Computed values

Compound  Symmetry  Case  Theory  Remark  Result
rock-salt MgO  -  zinc atom occupying a magnesium lattice site, in its lowest form at each charge  DD-r2SCAN  not checked against measurements  (+/0) thermodynamic transition level above the valence band edge 0.80 eV; linear pressure coefficient of ε(+1/0) − E_VBM 0 meV/GPa; d(EC − ET)/dp, +1/0 level 65 meV/GPa
Si₂ON₂  Cmc2₁  sulfur atom occupying an oxygen lattice site  r2SCAN with HSE06 band edges + a polaron self-interaction correction  the host's gap may be too narrow; the carriers probably lie mostly on the host's atoms  (+/0) thermodynamic transition level above the valence band edge 0.81 eV; (+/0) thermodynamic transition level below the conduction band edge 5.80 eV
O-site N in free-standing BiOCl single layer  -  -  r2SCAN+rVV10  such values missed their lab check  (2+/-) thermodynamic transition level above the valence band edge 0.57 eV; (2+/-) thermodynamic transition level below the conduction band edge 2.63 eV; ε(+2/-1) vs. vacuum -7.14 eV
3C-SiC  F-43m  Sc on C's site  HSE06  less sure for a partly filled d or f shell; a charge may not be stable; not checked against measurements  (4+/3+) thermodynamic transition level above the valence band edge 0.11 eV; (4+/3+) thermodynamic transition level below the conduction band edge 2.12 eV
α-GeTe  R3m  lithium atom occupying a germanium lattice site  DD-RSH-CAM + a hydrogenic model with r2SCAN's band mass  spin-orbit coupling matters here, and is left out; this method missed its lab check  (0/-) thermodynamic transition level above the valence band edge 0.00 eV; (0/-) thermodynamic transition level below the conduction band edge 0.55 eV
ordered Ga₀.₁₂₅Al₀.₈₇₅N  Cm  titanium interstitial, an ordered alloy  r2SCAN with HSE06 band edges  a lower state may be missing; less sure for a partly filled d or f shell; the host's gap may be too narrow  (2+/+) thermodynamic transition level above the valence band edge 3.71 eV; (2+/+) thermodynamic transition level below the conduction band edge 1.52 eV; (+/0) thermodynamic transition level above the valence band edge 4.03 eV; (+/0) thermodynamic transition level below the conduction band edge 1.20 eV
ordered Hf₀.₅Zr₀.₅O₂  Pc  silicon atom occupying a hafnium lattice site, an ordered alloy, in its lowest form at each charge  r2SCAN  not checked against measurements  (+/0) thermodynamic transition level above the valence band edge 0.37 eV; linear pressure coefficient of ε(+1/0) − E_VBM 3 meV/GPa; d(EC − ET)/dp, +1/0 level 10 meV/GPa
o-HfO₂  Pca2₁  boron interstitial  r2SCAN with HSE06 band edges  a lower state may be missing; the host's gap may be too narrow  (3+/+) thermodynamic transition level above the valence band edge 4.08 eV; (3+/+) thermodynamic transition level below the conduction band edge 2.01 eV; (+/-) thermodynamic transition level above the valence band edge 4.23 eV; (+/-) thermodynamic transition level below the conduction band edge 1.85 eV